Calculations on Ca2Al2In in Immm with GGA-PBEsol yield a polycrystalline longitudinal sound velocity of 4.941 km/s, an isotropic aggregate VS of 2.813 km/s and a Debye temperature from elastic constants of 317.3 K. With GFN1-xTB (tight binding), we obtain for zinc-blende Si0.5Ge0.5 in F-43m (under +3.6% shear between [001] and [110]) a calculated minimum vertical band gap of 1.700 eV.